CsSO3F [P21/c], (001) surface, ending in OF over 2 O, from the bulk band edges by r2SCAN → ionization potential 7.19 eV
BiTeO4 [C2], Te vacancy, site 4c at 0.23 0.63 0.64 by r2SCAN with HSE06 band edges (remark: further charges may be stable) → transition level above valence band (+1/-1) 1.27 eV, transition level below conduction band (+1/-1) 2.47 eV, transition level above valence band (-1/-2) 1.98 eV, transition level below conduction band (-1/-2) 1.76 eV